Computed values

## K2ZnZr2F12·6H2O [#14]
r²SCAN results
O–H nearest-neighbor distance: 0.97 Å
H–F nearest-neighbor distance: 1.64 Å
Zr–F nearest-neighbor distance: 1.98 Å
Zn–O nearest-neighbor distance: 2.08 Å
K–F nearest-neighbor distance: 2.65 Å

## Cs3Rb4NaBr8 [#166]
HSE06 results
calculated band gap in the presence of spin-orbit coupling: 5.12 eV

## Cs2Tl2Te2Se [#12]
r²SCAN+rVV10 results
mean Bader basin volume V_Bader of Cs: 41.7 Å³
mean Bader basin volume V_Bader of Tl: 32.1 Å³
mean Bader basin volume V_Bader of Te: 51.9 Å³
mean Bader basin volume V_Bader of Se: 39.4 Å³

## Au8Sn2Si [C2/m]
r²SCAN results
N_5d(EF) of Au in states/(eV·Au atom): 0.10
N_5s(EF) of Sn in states/(eV·Sn atom): 0.11
N_5p(EF) of Sn in states/(eV·Sn atom): 0.43
N_3p(EF) of Si in states/(eV·Si atom): 0.42

## TlCrPa2O8 [Cmmm]
r²SCAN results
m*h,a: 18 mₑ
hole effective mass along b: 19 mₑ

## KSrBeCl5 [#15]
HSE06 results
calculated band gap: 6.80 eV

## Nb3Ga2 [#127]
r²SCAN results
G-modulus: 107 GPa
Young's modulus E: 267 GPa
Poisson's ratio (μ): 0.25
mass density: 8.30 g/cm^3
modulus of hydrostatic compression: 179 GPa
A^U: 0.18

## AgMgMnCl6 [#163]
r²SCAN+U results
g(EF): 0.24 per eV per atom

## Zr2Pt3CuSi4 [P-4m2]
r²SCAN results
g(EF): 0.29 per eV per atom

## SrAsH [#11]
r²SCAN results
average QTAIM charge of Sr: 1.48 e
average QTAIM charge of As: -1.10 e
average QTAIM charge of H: -0.37 e

## Ce2Pt4Si2P [#8]
r²SCAN results
cell volume per atom: 18.8 Å³/atom

## HfTiRuRh [#99]
r²SCAN results
avg. Im ε_inter for λ from 800 to 2500 nm: 29